compound	space group	functional	remark	ΔE$_{mix}$ vs. Cmcm NaCuHf$_{2}$Se$_{5}$ and Cmcm LiCuHf$_{2}$Se$_{5}$ [meV/atom]
NaLiCu$_{2}$Hf$_{4}$Se$_{10}$	Amm2, #38	MACE-MPA-0+D3(BJ) (machine-learned potential)	doubtful: the cell and its end members may not have kept one structure	2.261